Simulation summary

When the recoil ejection of O from the surface of bare bixbyite Y2O3(111) (10.19 eV primary knock-on atom O in the topmost position, 3 O–Y bonds to the slab, directed along the normal toward vacuum, 1.94 nm² cell, 0 K, one simulation) is calculated with r2SCAN molecular dynamics, the restoring force on the oxygen atom at t = 55.73 fs is 0.42 eV/Å and the restoring force on the oxygen atom at t = 69.08 fs is 0.23 eV/Å.